Calculated properties

* Se vacancy with added 2 F near the interface of amorphous Al2O3 on monolayer WSe2, 1.6 Å inside the WSe2 monolayer, measured from interface 1: HSE06+D3(BJ) (remark: one site in one model; includes a wider rearrangement of the stack; this method missed its lab check) transition level above valence band of monolayer WSe2 (0/-1) 1.03 eV
* near-interface nitrogen vacancy in the hBN/monolayer WSe2 heterostructure, 1.9 Å into the h-BN from interface 1, at a site bonded to 3 B: TASK (remark: one site in one model; one charge is only metastable; includes a wider rearrangement of the stack; not converged with the cell's size; the same calculation in HSE06 missed its lab check) transition level above valence band of monolayer WSe2 (+1/0) 1.66 eV
* interstitial oxygen close to the interface of a-HfO2 on 1L WSe2, 0.2 Å into the monolayer WSe2 from interface 1, bonded to 1 Hf + 1 Se at charge 0, bonded to 3 Hf at charge -2: HISS (remark: one site in one model; a metastable level in HSE06; the same calculation in HSE06 missed its lab check) transition level above valence band of monolayer WSe2 (0/-1) 1.26 eV